Calculated properties

freestanding ZrO₂ membrane with (011) faces and 8 cation layers, derived from the polar oIII polymorph (Pca2_1), polar c axis, 1 × (3 O → 2 N) per 38 Å² cell on each surface
functional: r2SCAN+rVV10
remark: not checked against measurements; includes the effect of the field from its faces' net charge; it may have no barrier to the lower form; only metastable
excess stress per surface in the direction of the 5.27 Å cell edge (positive values tensile): -0.95 N/m
surface excess stress per side of the slab, at right angles to the 5.27 Å cell axis (negative if compressive): 3.79 N/m
magnitude of the shear component of the excess stress per face along the 5.27 Å axis: 0.48 N/m